DFT results

| formula | space group | theory | ⟨q_Bader⟩(Sr) [e] | ⟨q_Bader⟩(Ir) [e] | ⟨q_Bader⟩(Pd) [e] | ⟨q_Bader⟩(Ga) [e] |
|---|---|---|---|---|---|---|
| Sr2IrPdGa4 | #38 | r2SCAN | 1.37 | -1.55 | -1.13 | -0.02 |